transition-state theory on ωB97M-V//r2SCAN+rVV10 gives the reaction O-H* + HfCl4 → O-HfCl3* + HCl at a full inhibitor layer of trimethoxy(phenyl)silane (bound by SiPh(OMe)3 + H* → SiC8H11O2* + CH4O; 2.1 per nm²), less one molecule per cell, on a-SiO2 slab with 4.1 surface OH per nm² (surface cell area 1.45 nm², p = 10 Pa) (remark: not checked against measurements; one patch of a glass that a learned potential made; the reference layer relaxed to a lower form; the slab has a lower form; with estimated vibrations) a log10 of the net rate per site in s⁻¹, ignoring competing reactions (150 °C) of 4.1, a log10 of the net rate per site in s⁻¹, ignoring competing reactions (250 °C) of 4.1 and a log10 of the net rate per site in s⁻¹, ignoring competing reactions (350 °C) of 4.1.
r2SCAN meta-GGA predicts that hydrogen interstitial in low-density a-InGaZnO4 with a density of 4.75 g cm⁻³ (defect charge -1, Ga–H bond of 1.54 Å, H to nearest O 2.80 Å) (remark: a learned potential made the glass; this method's wavenumbers just missed their lab check) has a highest harmonic wavenumber of H of 1983 cm-1 and a Bader charge of H of -0.36 e.
optB88-vdW//r2SCAN+rVV10 gives RuO4 adsorbed on a full inhibitor layer of N,N-dimethylaniline (bound by PhNMe2 → C8H10N* + ½ H2; 1.9 per nm²), less one molecule per cell, on clean ruthenium (0001) surface (surface cell area 1.57 nm²) (remark: not checked against measurements) a molecular adsorption energy (negative if bound) of -4.25 eV.
r2SCAN meta-GGA predicts that F on O's site in amorphous In-Ga oxide (In:Ga = 2:1) (at an O site originally bonded to In at 2.16 Å, In at 2.17 Å, In at 2.25 Å, In at 2.30 Å) (remark: a learned potential made the glass; not checked against measurements; one site in one model; may include the glass's own relaxation; includes a lasting rearrangement of the glass) has a transition level below conduction band (+1/-1) of -1.56 eV.
HSE06 on r2SCAN+rVV10 geometries predicts that Sm-doped antipolar orthorhombic Pbca ZrO2 with 6.25% Sm on the cation sites and 1.56% charge-compensating O vacancies on the O sites (zero stress, one Zr30Sm2O63 special quasirandom structure (SQS)) (remark: not checked against measurements) has an energy relative to the polar Pca21 phase of -1.7 meV per formula unit.
r2SCAN meta-GGA predicts that Bi_Zr in monoclinic zirconium(IV) oxide (P21/c, no. 14) (charge state -1) has a Bader charge of O (mean over 2 atoms 2.2 Å from the defect's centre) of -1.28 e, a Bader charge of O (one atom 2.3 Å from the defect's centre) of -1.29 e, a Bader charge of O (mean over 3 atoms 2.4 Å from the defect's centre) of -1.34 e, a Bader charge of O (one atom 2.5 Å from the defect's centre) of -1.35 e, a Bader charge of Zr (one atom 3.4 Å from the defect's centre) of 2.65 e and a Bader charge of Zr (mean over 5 atoms 3.5 Å from the defect's centre) of 2.66 e.
RPBE ΔSCF on r2SCAN+rVV10 geometries gives an Al atom (in C2H6Al; bonded to 2 C, and to 2 O of the surface) of reacted AlMe3 (split into C2H6Al (on O) and CH3 (on Mo)) on Mo(110)-(2×1) with 0.5 ML of O in threefold hollow sites (surface coverage 0.89 nm⁻²) (remark: its lab check passed, but had no case like this; its calibration, in a metal, may not carry over; other products may be lower) a core-level Al 2p3/2 binding energy (from the Fermi level, calibrated to one measured line) of 73.21 eV.
RPBE//r2SCAN+rVV10 gives the etch step *NiCl + *Cl → NiCl2(g) (the Ni is an adatom, and takes Cl from the terrace) on NiAl(110) at a terrace Cl density of 1.1 per nm² (0.92 nm² supercell) (remark: not checked against measurements) a reaction energy (to the adsorbed product in its lowest form found) of -0.33 eV.
PBE0-D3(BJ)//ωB97X-D3(BJ) gives gaseous OsO2F⁻ (singlet, anion of: fluorodioxoosmium) an electronic energy of the triplet relative to the singlet of 0.31 eV.
PBEsol ΔSCF on r2SCAN+rVV10 geometries gives an O atom (bonded to 2 H, and to Ir of the surface) of intact adsorbed H2O on Ir(111), with a quarter layer of O in fcc hollows (2×2) (coverage 0.98 per nm²) a core-level O 1s binding energy (from the Fermi level, calibrated to one measured line) of 533.42 eV.
HSE06 ΔSCF on r2SCAN+rVV10 geometries predicts that a Hf atom (bonded to 4 Cl, and to 2 F of the surface) of intact adsorbed HfCl4 on monoclinic HfO2 (-111) surface after fluorination (18.3 × 10¹⁴ F atoms/cm²) (surface coverage 0.76 nm⁻²) (remark: its lab check passed, but had no case like this; the surface is metastable, as it has a lower form; partly dissociated, with a bond stretched by over 18%; its calibration, in a metal, may not carry over; a bond of the surface opens; less sure for a transition metal in a compound) has a core-level Hf 4f7/2 binding energy (from the vacuum level of the adsorbate-free surface, calibrated to one measured line) of 23.72 eV.
ωB97M-V//r2SCAN+rVV10 predicts that the reaction GaCl(g) → GaCl* (adsorption of a growth species) on GaN(0001)-2×2, N adatom structure, H-covered (1.05 nm² supercell) (remark: not checked against measurements; a bond of the slab itself opens) has an adsorption energy (negative if bound) of -1.63 eV.
r2SCAN+rVV10 predicts that the reaction SiH2Cl2(g) → SiH2Cl* + Cl* (dissociative adsorption; SiH2Cl goes to the Ge atom and Cl to the Sn atom) at the two atoms of one dimer (bare Ge and bare Sn) on otherwise hydrogen-covered germanium (001)-(2×1) surface (2.56 nm² supercell) has a length of the new Si-Ge bond in the product of 2.37 Å and a length of the new Cl-Sn bond in the product of 2.37 Å.
rev-vdW-DF2//r2SCAN+rVV10 predicts that adsorbed atomic N on (2×1) Si(100) in which every dimer has one OH at one end and one H at the other, the OH ends all on the same side of the row (coverage of 0.85 nm⁻²) (remark: not checked against measurements; the gap nearly closes, so it's sensitive to the cell and method; a bond of the surface opens) has an adsorption energy (negative if bound) of -5.23 eV and an adsorption energy (against half a free N2 molecule) of -0.07 eV.
r2SCAN+rVV10 gives the reaction HCl(g) → HCl(surface, split or whole) on 4H-SiC(0001), with one H on each top Si atom, after adsorbing 2.0 HCl per nm² (0.98 nm² supercell) (remark: this method missed its lab check on metals; a rebuilt layer, which a real surface needn't reach; on the hexagonally stacked one of this polytype's two terraces) a mean reaction energy (from zero up to this coverage) of -0.59 eV and a mean reaction energy (from 1.0 per nm² up to this coverage) of -1.55 eV.
r2SCAN + a Boltzmann size-effect model predicts that β-molybdenum monoboride (J ⟂ [100] within the (001) surface plane, single crystal, Fuchs-Sondheimer-type diffuse surfaces with p = 0) (remark: not checked against measurements; its bulk resistivity comes from a calculation that missed its lab check) has a thin-film resistivity at 295 K (5 nm thick) of 23.6 μΩ cm, a thin-film resistivity at 295 K (10 nm thick) of 17.8 μΩ cm and a thin-film resistivity at 295 K (20 nm thick) of 14.9 μΩ cm.
transition-state theory on optB88-vdW//r2SCAN+rVV10 predicts that the reaction Mo(cht)(CO)3 → Mo(cht)(CO)2* + CO (Mo(cht)(CO)3 = tricarbonyl(cycloheptatriene)molybdenum) on a-Si3N4 surface bearing 4.3 NH2 groups and 4.3 NH groups per nm² (surface cell area 1.16 nm², p = 10 Pa) (remark: r2SCAN+rVV10 missed its lab check on sticking probabilities; its edge-sharing tetrahedra may be unusually reactive; one patch of a glass that a learned potential made; the slab has a lower form) has a Arrhenius activation energy of the reaction from the adsorbed state (250 °C) of 1.45 eV, a log10 of the rate constant of the reaction from the adsorbed state in s⁻¹ (250 °C) of -1.8, a log10 of the reverse rate constant in s⁻¹ (250 °C) of 5.2 and a log10 of the reaction probability per collision (250 °C) of -11.0.